PBEsol on HSE06 geometries gives the (F_O–v_O) defect complex in zircon-type ZrSiO4 (charge 0, spin 1/2, about Cs symmetry, nucleus: Zr with 7 O at 2.10 to 2.29 Å, 3.01 Å from the atom with the most spin) (remark: hardly checked against measurements for such a metal; this charge is never the stable one; the orbital term is left out, and may be large; the isotropic part lacks core polarization) a ⁹¹Zr dipolar hyperfine term T (A∥ = a_iso + 2T) of -3.77 MHz. PBEsol on HSE06 geometries gives Pb_Zr in m-ZrO2 (charge -1, spin 1/2, about C1 symmetry, nucleus: Zr with 7 O at 2.00 to 2.28 Å, 3.95 Å from the atom with the most spin) (remark: this charge is never the stable one; the isotropic part lacks core polarization) a ⁹¹Zr dipolar hyperfine term T (A∥ = a_iso + 2T) of -1.10 MHz. DD-PBE0 on HSE06 geometries gives the (Al_Hf–H_i) defect complex in HfZrO4 (space group Pc) (polar orthorhombic phase, Hf and Zr in alternate (001) planes, charge +1, spin 1/2, about C1 symmetry, nucleus: Zr with 7 O at 2.04 to 2.29 Å, 2.28 Å from the atom with the most spin) (remark: a lower, rearranged state exists; the isotropic part lacks core polarization) a ⁹¹Zr dipolar hyperfine term T (A∥ = a_iso + 2T) of -0.19 MHz. HSE06 predicts that La on Hf's site next to Zr on Hf's site in monoclinic HfO2 (space group P21/c) (charge +2, spin 3/2, about C1 symmetry, nucleus: Zr with 7 O at 2.05 to 2.19 Å, part of the defect, 7.86 Å from the atom with the most spin) (remark: the isotropic part lacks core polarization) has a ⁹¹Zr dipolar hyperfine term T (A∥ = a_iso + 2T) of -0.24 MHz.